Calculated properties

compound	symmetry	theory	result
C$_{40}$H$_{28}$N$_{2}$NiO$_{6}$	P$\bar{1}$	r2SCAN+rVV10 shifted to the HSE06 gap	static index of refraction (electronic only) 1.96; ε$_{∞}$ 3.84; index of refraction n for 589 nm light 2.22; birefringence Δn at long wavelengths 0.558; birefringence at a wavelength of 589 nm 1.056; optical absorption edge at 1 μm⁻¹ (direct transitions only) 2.20 eV
Al$_{2}$MoF$_{9}$	P$\bar{3}$m1	r2SCAN+U shifted to the HSE06 gap	static index of refraction (electronic only) 1.44; ε$_{∞}$ 2.07; index of refraction n for 589 nm light 1.45; birefringence Δn at long wavelengths 0.008; birefringence at a wavelength of 589 nm 0.009; Abbe number V$_{d}$ 74
Ca2PaNpO8	P2/m	r2SCAN shifted to the HSE06 gap	static index of refraction (electronic only) 2.34; ε$_{∞}$ 5.46; index of refraction n for 589 nm light 2.52; birefringence Δn at long wavelengths 0.329; birefringence at a wavelength of 589 nm 0.432; optical absorption edge at 1 μm⁻¹ (direct transitions only) 2.39 eV
In$_{2}$O(AsO$_{4}$)	P$\bar{1}$	r2SCAN shifted to the HSE06 gap	static index of refraction (electronic only) 2.05; ε$_{∞}$ 4.21; index of refraction n for 589 nm light 2.16; birefringence Δn at long wavelengths 0.188; birefringence at a wavelength of 589 nm 0.306; Abbe number V$_{d}$ 11
Ca$_{3}$AsCl$_{3}$	Pm$\bar{3}$m	r2SCAN+rVV10 shifted to the HSE06 gap	static index of refraction (electronic only) 2.04; ε$_{∞}$ 4.15; index of refraction n for 589 nm light 2.17; optical absorption edge at 1 μm⁻¹ (direct transitions only) 2.73 eV; computed blueshift of the absorption onset from the bandgap 0.00 eV; optical absorption edge at 10 μm⁻¹ (direct transitions only) 3.10 eV
Mg(H$_{2}$PO$_{4}$)$_{2}$·2H$_{2}$O	P2$_{1}$/c	r2SCAN+rVV10 shifted to the HSE06 gap	static index of refraction (electronic only) 1.54; ε$_{∞}$ 2.36; index of refraction n for 589 nm light 1.54; birefringence Δn at long wavelengths 0.042; birefringence at a wavelength of 589 nm 0.042; Abbe number V$_{d}$ 94
MnPaTeS$_{2}$	P2$_{1}$/m	r2SCAN shifted to the HSE06 gap	static index of refraction (electronic only) 3.69; ε$_{∞}$ 13.6; index of refraction n for 589 nm light 3.55; birefringence Δn at long wavelengths 1.022; birefringence at a wavelength of 589 nm 0.421; optical absorption edge at 1 μm⁻¹ (direct transitions only) 0.88 eV
Ce$_{2}$OCl$_{3}$	C2/m	r2SCAN+U shifted to the HSE06 gap	static index of refraction (electronic only) 2.20; ε$_{∞}$ 4.82; index of refraction n for 589 nm light 1.75; birefringence Δn at long wavelengths 0.083; birefringence at a wavelength of 589 nm 1.037; optical absorption edge at 1 μm⁻¹ (direct transitions only) 1.79 eV
NaCuRe$_{2}$O$_{8}$	C2/m	r2SCAN shifted to the HSE06 gap	static index of refraction (electronic only) 2.15; ε$_{∞}$ 4.61; index of refraction n for 589 nm light 2.51; birefringence Δn at long wavelengths 0.448; birefringence at a wavelength of 589 nm 0.961; optical absorption edge at 1 μm⁻¹ (direct transitions only) 2.21 eV
niobium(V) oxynitride (NbON)	C2/m	r2SCAN shifted to the HSE06 gap	static index of refraction (electronic only) 2.72; ε$_{∞}$ 7.39; index of refraction n for 589 nm light 2.94; birefringence Δn at long wavelengths 0.508; birefringence at a wavelength of 589 nm 0.690; Abbe number V$_{d}$ 8.9
MgIn2N2	R-3m	r2SCAN shifted to the HSE06 gap	static index of refraction (electronic only) 2.89; ε$_{∞}$ 8.38; index of refraction n for 589 nm light 3.05; birefringence Δn at long wavelengths 0.434; birefringence at a wavelength of 589 nm 0.298; optical absorption edge at 1 μm⁻¹ (direct transitions only) 1.16 eV
ZnCr2SnO6	R3	r2SCAN+U shifted to the HSE06 gap	static index of refraction (electronic only) 2.10; ε$_{∞}$ 4.39; index of refraction n for 589 nm light 2.15; birefringence Δn at long wavelengths 0.018; birefringence at a wavelength of 589 nm 0.017; Abbe number V$_{d}$ 29
CuInCr4S8	F-43m	r2SCAN shifted to the HSE06 gap	static index of refraction (electronic only) 2.93; ε$_{∞}$ 8.57; index of refraction n for 589 nm light 3.43; optical absorption edge at 1 μm⁻¹ (direct transitions only) 1.86 eV; computed blueshift of the absorption onset from the bandgap 0.01 eV; optical absorption edge at 10 μm⁻¹ (direct transitions only) 2.44 eV
SrSn$_{5}$Se$_{6}$	C2/m	r2SCAN+rVV10 shifted to the HSE06 gap	static index of refraction (electronic only) 4.63; ε$_{∞}$ 21.4; index of refraction n for 589 nm light 4.75; birefringence Δn at long wavelengths 0.213; birefringence at a wavelength of 589 nm 0.517; optical absorption edge at 1 μm⁻¹ (direct transitions only) 0.67 eV
shirokshinite (KNaMg$_{2}$Si$_{4}$O$_{10}$F$_{2}$)	-	r2SCAN shifted to the HSE06 gap	static index of refraction (electronic only) 1.53; ε$_{∞}$ 2.33; index of refraction n for 589 nm light 1.53; birefringence Δn at long wavelengths 0.011; birefringence at a wavelength of 589 nm 0.011; Abbe number V$_{d}$ 89
NaSb3O4Br2	Amm2	r2SCAN shifted to the HSE06 gap	static index of refraction (electronic only) 2.30; ε$_{∞}$ 5.30; index of refraction n for 589 nm light 2.42; birefringence Δn at long wavelengths 0.148; birefringence at a wavelength of 589 nm 0.168; optical absorption edge at 1 μm⁻¹ (direct transitions only) 3.46 eV